At the DFT-r2SCAN level, AlNi2NaO6 in C2/m, #12 shows a ΔE_f of -1.73 eV per atom.
At the DFT-r2SCAN level, In5YN6 in P31m, #157 shows a ΔE_f of -0.36 eV per atom.